Simulation summary

r2SCAN meta-GGA predicts that tetragonal lead titanate has an isochoric specific heat capacity (298 K) of 0.331 J/(g K).